DFT results

r2SCAN+rVV10 run on RuO2(110)/BaTiO3(001)/RuO2(110) capacitor (P4mm film, O-terminated electrodes) under short-circuit conditions, 11 cation planes thick, ending in BaO, rutile RuO2 strained to fit the film, single domain, polarity named as it started (remark: not checked against measurements) finished: bulk value of the average out-of-plane cation–anion polar shift = 0.14 angstrom
r2SCAN+rVV10 run on wurtzite Zn0.67Mg0.33O(0001) film sandwiched between two W(110) electrodes under short-circuit boundary conditions, 8 cation planes, ordered, zigzag minority-cation chains, bcc W matched to film, single domain (remark: not checked against measurements) finished: bulk value of the average out-of-plane cation–anion polar shift = 0.61 angstrom
r2SCAN+rVV10 run on metal-ferroelectric-metal stack of (111)-oriented Pca2_1 Hf0.5Zr0.5O2 and Pt(111) electrodes at zero bias, 6 cation planes thick, ordered alloy, fcc Pt strained to fit the film, abrupt single-domain model, polarization counted from cubic fluorite, with Ta in place of all the outermost cations and 1/2 O added for each outermost cation at its top interface, polarized toward the top interface (remark: not checked against measurements) finished: bulk value of the average out-of-plane cation–anion polar shift = 0.17 angstrom